Simulation summary

crystal	space group	case	theory	result
NbV2TiS8	Cmm2, orthorhombic	-	DFT (LDA)	density of states within about 0.4 eV of the Fermi level 0.630 states/eV per atom
ordered CuS0.5Se0.5	P3m1, trigonal	-2.25% biaxial strain in the (0001) plane	DFT-PBEsol	density of states within about 0.4 eV of the Fermi level 0.326 states/eV per atom; energy relative to the unstrained cell 9.450 meV/atom; mean in-plane stress, positive in tension -3.682 GPa